Y3PdIn2Al3 (space group P-62m, hexagonal)
functional: DFT (PBEsol)
density of electronic states g(E) within roughly 0.2 eV on either side of the Fermi level: 0.312 states/eV per atom
isotropic shear modulus μ (Hill approximation): 56.55 GPa
Young's modulus (Voigt–Reuss–Hill average): 139.0 GPa
C11: 144.1 GPa
C12: 51.36 GPa
C13: 58.05 GPa

Au4CuGa2 (space group Pbam, orthorhombic), (010) face, 12.0 Å film
functional: hybrid DFT (HSE06)
density of electronic states g(E) within roughly 0.2 eV on either side of the Fermi level: 0.314 states/eV per atom